First-principles data

- Y4ZrSi3 in P-31m: r2SCAN theoretical density 4.70 g/cm3, decomposition energy ΔEd (compound minus competing phases) 38 meV/atom, crystal binding energy relative to isolated atoms 5.29 eV atom⁻¹, density of states at the Fermi level 0.52 per eV per atom
- C15 ZrZn2 in Fd-3m: r2SCAN G 73 GPa, tensile modulus 180 GPa
- LiAsO3 in C2/c, temperature: 300: Boltzmann equation in PET-OMat, on a structure that the potential relaxed and DFT didn't relative coherence contribution to the lattice thermal conductivity at room temperature (BTE, machine-learned potential) 11.01 %, four-phonon scattering rate normalized to the total rate for heat-carrying phonons at room temperature (BTE with MLP force constants) 14.3 %, Λ50 at room temperature (phonon BTE, MLIP) 22.4 nm, phonon thermal conductivity along a at room temperature from the BTE with MLIP force constants 3.00 W/(m·K), κph,b (300 K, MLIP + BTE) 3.13 W/(m·K), lattice thermal conductivity along the c axis at room temperature (BTE, MLIP) 5.81 W/(m·K)
- CaCu2O2 in Pnma: an optimally tuned hybrid with spin-orbit coupling calculated electronic band gap 3.34 eV